Computed values

At the level of a mean-field microkinetic model on optB88-vdW//rev-vdW-DF2 (worse than guessing on published processes), three-step thermal ALD of iridium on the Ir(111) surface with an Ir(hfacac)(CO)2–HI–H2 pulse sequence (doses: 10 Pa for 2 s then 100 Pa for 10 s then 100 Pa for 10 s, with 5 s purges, hfac: hexafluoroacetylacetonate) (remark: this model missed its lab check; the model has no sink for the precursor's carbon, so any that stays limits growth; self-limited growth, with solid C favoured) shows a net Ir growth per cycle (200 °C) of 1.1 atoms/nm², a net Ir growth per cycle (300 °C) of 2.1 atoms/nm² and a net Ir growth per cycle (400 °C) of 2.4 atoms/nm².